Computed values

compound & space group & method & result \\
\hline
Cr1 O3 V1 & R3c & r2SCAN+U & critical strain at the ideal tensile strength 24 %; σ_ideal (tension ∥ c) 59.9 GPa \\
Ho3 O6 Sc1 & R-3 & DFT (r2SCAN) & critical strain at the ideal tensile strength 18 %; σ_ideal (tension ∥ c) 23.6 GPa \\
Cl6 Tl2 W1 & I4/mmm & DFT (r2SCAN) & critical strain at the ideal tensile strength 7 %; ideal strength in ⟨100⟩ tension 1.17 GPa \\
ordered VW0.5Mo0.5 & Fm-3m & DFT (r2SCAN) & critical strain at the ideal tensile strength 20 %; ideal strength in ⟨100⟩ tension 31.3 GPa \\
tetragonal cerium orthoniobate & - & DFT (r2SCAN) & critical strain at the ideal tensile strength 20 %; σ_ideal (tension ∥ c) 13.2 GPa \\
Mn7 O12 Y1 & Im-3 & r2SCAN+U & critical strain at the ideal tensile strength 32 %; ideal strength in ⟨100⟩ tension 16.6 GPa \\
Cl6 Mo1 Tl2 & I4/mmm & DFT (r2SCAN) & critical strain at the ideal tensile strength 7 %; ideal strength in ⟨100⟩ tension 1.15 GPa \\
ordered Hf0.75Zr0.25C & Pm-3m & DFT (r2SCAN) & critical strain at the ideal tensile strength 20 %; ideal strength in ⟨100⟩ tension 33.1 GPa \\
Ni2 Sc1 Si3 & I4/mmm & DFT (r2SCAN) & critical strain at the ideal tensile strength 17 %; σ_ideal (tension ∥ c) 25.6 GPa \\
CaCu3Pt4O12 & Im-3 & DFT (r2SCAN) & critical strain at the ideal tensile strength 8 %; ideal strength in ⟨100⟩ tension 16.1 GPa \\
Cu1 Mg4 & I4/m & DFT (r2SCAN) & critical strain at the ideal tensile strength 11 %; σ_ideal (tension ∥ c) 2.96 GPa \\